Simulation summary

compound, system, functional, remark, result
"free-standing (110)-oriented film of polar orthorhombic HfO2 (Pmn21, 4 cation layers thick)", "indexed on a 3.4 × 5.1 × 3.8 Å cell, bare", r²SCAN+rVV10, not checked against measurements; the k-mesh can miss a band edge, "χ (bulk CBM, two-surface average) 2.90 eV"
silicon substituted for aluminum at the coincidence interface of NiAl(110) and oxygen-terminated alpha-quartz SiO2(0001), "one solute atom per 1.74 nm², matched at 15:8 surface cells, rotated by 30°, SiO2 strained by 2.9% and 0.8%", r2SCAN meta-GGA, "not checked against measurements; an idealized interface, with no sites tried inside the SiO2; the partner has distorted", "ΔE_seg for the lowest-energy segregation site, bulk NiAl substitutional reference (negative = attractive) -0.54 eV"
Mo(CO)6(g) + Si2H6(g) → MoSi2(s) + 6 CO(g) + 3 H2(g), -, r²SCAN+rVV10//rev-vdW-DF2, "this method missed its lab check, putting depositions too far uphill", "electronic energy change of the reaction, ΔE 3.29 eV; reaction free energy at 200 °C with each gas at 1 bar -1.41 eV; reaction free energy at 300 °C with each gas at 1 bar -2.30 eV; reaction free energy at 400 °C with each gas at 1 bar -3.18 eV"
a-InGaZnO4, "Zn atom (bonded to 5 O at 1.94 to 2.33 Å), defect-free, quenched sample 1", LAK on r²SCAN geometries, such values missed their lab check; a learned potential made the glass, nuclear quadrupole coupling constant C_Q of ⁶⁷Zn -18.5 MHz